DFT results

Task: estimate the HSE06 result for Ga2O3 (gallium oxide) in R3m, rhombohedral.
Answer: theoretical band gap 3.78 eV
As measured, Ga2O3 (β) has a band gap of 4.6 eV (bulk sample, REELS).

Q: What does r2SCAN+D4 give for RbCaH2F in P4/mmm (+1.6% uniaxial strain along [100])?
A: The lowest zone-centre optic mode frequency (negative when imaginary) is 68.63 cm^-1, the orientationally averaged electronic relative permittivity ε_r,∞ is 2.642 and the n_∞ (orientational average) is 1.625.

Task: estimate the SevenNet-l3i5 (machine-learned potential) result for BaInGa2Ge in Imm2.
Answer: lowest zone-centre optic mode frequency (negative when imaginary) 23.63 cm^-1

Q: What does HISS give for Pt2InF8 in C2/m, monoclinic (under biaxial strain of +2% in the (010) plane)?
A: The N(E) within ~0.4 eV of E_F is 0.166 states/eV per atom.